When the complex formed by a fluorine substitutional on oxygen and an aluminum vacancy (F_{O}–V_{Al}) in sapphire (alumina) (charge 0, spin 1, about C1 symmetry, nucleus: Al with 6 O at 1.84 to 2.00 Å, 1.87 Å from the atom with the most spin) is calculated with PBEsol on HSE06 geometries (remark: the isotropic part lacks core polarization), the isotropic ²⁷Al hyperfine coupling a is -8.34 MHz and the axial ²⁷Al hyperfine coupling b (A∥ = a + 2b) is 0.40 MHz.